Simulation summary

At the SOGGA level, a Sn atom occupying a Ta lattice site (Sn$_{\mathrm{Ta}}$) (11-fold site) in α-Ta$_{5}$Si$_{3}$ (5% Sn) shows a density of states within about 0.4 eV of the Fermi energy of 0.390 states/eV per atom. At the PET-MAD-S 1.6 (machine-learned potential) level, a Sb atom occupying a Pb lattice site (Sb$_{\mathrm{Pb}}$) (site 2 of 7) in Pb$_{7}$SnSe$_{3}$Te$_{5}$ [P1] (1 in 14) shows a substitutional energy of 1.38 eV. At the r2SCAN meta-GGA level, neutral antisite Sb on the In sublattice (Sb$_{\mathrm{In}}$) (site 3 of 6) in In$_{6}$P$_{2}$As$_{3}$Sb [P3m1] (36-atom cell) shows a mean outward NN displacement Δr around the defect of 0.010 Å and a largest host-atom relaxation distance of 0.064 Å. According to r2SCAN meta-GGA, a neutral vacancy on the Ga sublattice (V$_{\mathrm{Ga}}$) in AgGa$_{2}$Al$_{5}$ [C2/m] (32-atom cell) has a density of states within about 0.4 eV of the Fermi energy of 0.344 states/eV per atom.